Compound	Case	Method	Remark	Result
methylated amorphous SiO₂ with 2.8 Si-CH₃/nm² and 1.4 OH/nm² (model of SiOCH)	reaction O-H* + AlHMe2 → O-AlMe2* + H2 (AlHMe2 = hydridodimethylaluminium) at a full inhibitor layer of (dimethylamino)trimethylsilane (bound by SiMe3(NMe2) + H* → SiC3H9* + C2H7N; 0.7 per nm²), at a gas pressure of 10 Pa, in a 1.45 nm² simulation cell	transition-state theory on HSE06-D3(BJ)//r2SCAN+rVV10	not checked against measurements; one patch of a glass that a learned potential made; the slab may have a lower form; with estimated vibrations	Arrhenius activation energy for reaction from the adsorbed state (250 °C) 1.26 eV; decadic logarithm of the rate coefficient in s⁻¹ for reaction out of the adsorbed state at 250 °C 1.1; decadic logarithm of the reverse reaction rate constant, k in s⁻¹, at 250 °C -3.6; log10 of the reactive sticking coefficient at 250 °C -9.8
Ru (0001), bare	reaction Ru(EtCp)2 → C14H17Ru* + H* (by C-H scission; Ru(EtCp)2 = bis(ethylcyclopentadienyl)ruthenium) at a full inhibitor layer of octylphosphonic acid (bound by OctPO3H2 → PC8H18O3* + ½ H2; 5.7 per nm²), at a gas pressure of 10 Pa, in a 1.57 nm² simulation cell	transition-state theory on optB88-vdW//r2SCAN+rVV10	not checked against measurements; a structure isn't fully relaxed; a surface atom is drawn up, over an unknown barrier; from a constrained structure, not a true saddle; with estimated vibrations	decadic logarithm of the rate coefficient in s⁻¹ for reaction out of the adsorbed state at 250 °C -102.7
bare TaN(100) (cubic, distorted)	reaction Mo(cht)(CO)3 → Mo(cht)(CO)2* + CO* (Mo(cht)(CO)3 = tricarbonyl(cycloheptatriene)molybdenum), at a gas pressure of 10 Pa, in a 1.54 nm² simulation cell	transition-state theory on rev-vdW-DF2//r2SCAN+rVV10	this method missed its lab check on sticking probabilities; a structure isn't fully relaxed; its electronic state is in doubt; the adsorbed molecule has a nearly broken bond; the ideal slab's distortion is peculiar to this cell; the product can fall back, so it assumes a further step that takes 1 s; with estimated vibrations	lg(r_net / s⁻¹) per site, competing pathways excluded, T = 150 °C -7.4; lg(r_net / s⁻¹) per site, competing pathways excluded, T = 250 °C -5.9; lg(r_net / s⁻¹) per site, competing pathways excluded, T = 350 °C -4.9; lg(r_net / s⁻¹) per site, competing pathways excluded, T = 450 °C -4.2
bare Cu(111)	reaction TiBr4 → TiBr3* + Br* at a full inhibitor layer of butanethiol (bound by BuSH → C4H9S* + ½ H2; 6.1 per nm²), 1.48 nm² cell	rev-vdW-DF2//r2SCAN+rVV10	not checked against measurements; an inhibitor lifts off the surface, over an unknown barrier; includes a rearrangement of the surface; the inhibitors move aside, over an unknown barrier; the top may be a constrained point on the way into the layer	apparent barrier (transition state vs. separated reactants) 1.89 eV; ΔETS, inhibited minus uninhibited surface, each at its best site 3.07 eV